Simulation summary

[r²SCAN+rVV10] Hf₆Fe₅Ni (C2/m, No. 12): density of states within about 0.4 eV of the Fermi level = 0.575 states/eV per atom
[GAM] BeLa₃CrS₇ (P6₃, No. 173) (remark: not the ground state): theoretical widest gap near the Fermi level = 1.072 eV, theoretical gap between filled and empty levels = 1.072 eV